Computed values

Compound & Symmetry & Case & experiment & Theory & Remark & Result \\
\hline
Pd & Fm-3m & +0.75% biaxial strain in the (111) plane & unstrained Pd (Fm-3m): plasma energy 6.5 eV (crystalline, Drude range up to 0.16 eV, damping 0.16 eV, optical), plasma energy 5.5 eV & DFT-PBEsol & - & density of states within about 0.2 eV of the Fermi level 2.207 states/eV per atom; mean Fermi velocity 2.963 10⁵ m/s; Drude plasma energy (mean over directions) 7.425 eV; Drude plasma energy (in the basal plane) 7.328 eV; Drude plasma energy (along c) 7.617 eV; resistivity times mean free path, ρλ (mean over directions) 4.016 10⁻¹⁶ Ω m² \\
ZrMoS4 & Pm & - & - & DFT (LDA) & doubtful: it includes the strain energy of another functional's geometry & formation energy -1.2 eV per atom \\